Simulation summary

| Compound | Symmetry | Case | Functional | Remark | Result |
|---|---|---|---|---|---|
| Pt<sub>4</sub>Ag<sub>4</sub>Mn | Cm, #8 | - | PET-OMat-S (machine-learned potential) | - | polycrystalline transverse sound velocity 1.774 km s⁻¹; θ<sub>D</sub>^el 234.5 K |
| Sn<sub>7</sub>Fe<sub>3</sub> | Im-3m, #229 | neutral missing Fe atom (VFe), 40-atom supercell, Sn-rich conditions | r²SCAN | - | E<sub>form</sub> 0.5 eV |
| Ca2Au3Zn6 | P31m | neutral Ca-on-Zn antisite (8-fold site), 33-atom cell, from the pure elements | GGA-PBEsol | doubtful | E<sub>form</sub> 0.7 eV |
| CoHgC<sub>4</sub>N<sub>4</sub>S<sub>4</sub> | C2, #5 | neutral H interstitial defect (H<sub>i</sub>), simulation box of 28 atoms | mBEEF | - | net spin magnetisation per cell 5 μ_B; maximum site-projected spin moment 2.588 μ_B |
| Ga<sub>2</sub>Ni<sub>4</sub>ZrLa | P-6m2, #187 | Pb-for-Ga substitution (PbGa), 1 of 8 replaced | GGA-PBEsol | - | electronic DOS in a window of about ±0.4 eV centered on the Fermi energy 0.706 states/eV per atom |
| Cu<sub>5</sub>Ni | P-3m1, #164 | (11-20) slab, 6.3 Å slab | WC | - | electronic DOS in a window of about ±0.2 eV centered on the Fermi energy 0.549 states/eV per atom; spin polarization near E<sub>F</sub> -27.23 %; maximum site-projected spin moment 0.499 μ_B |
| SnTe5 | - | (100) film, about 11 Å thick | PBEsol+SOC | doubtful | electronic DOS in a window of about ±0.2 eV centered on the Fermi energy 0.532 states/eV per atom |
| CBiO3 | - | neutral C vacancy in a sheet, 40-atom cell | DFT-LDA | - | net spin magnetisation per cell 4 μ_B; maximum site-projected spin moment 0.847 μ_B |
| Sn<sub>2</sub>SrCs<sub>2</sub>S<sub>4</sub> | C2/m, #12 | - | GGA-PBEsol | - | formation energy -1.1 eV atom⁻¹ |
| TiO | P-62m | Nb substituting for Ti (3-fold site), 1 in 18 | PET-MAD-S 1.6 (machine-learned potential) | - | ΔE<sub>sub</sub> 1.4 eV |
| NbTl<sub>2</sub>CsSe<sub>4</sub> | I-42m, #121 | - | HSE | - | formation energy -0.9 eV atom⁻¹ |
| Y2Mn2Ga2B | C2/m | - | DFT-LDA | doubtful: it includes the strain energy of another functional's geometry | formation energy -0.4 eV atom⁻¹ |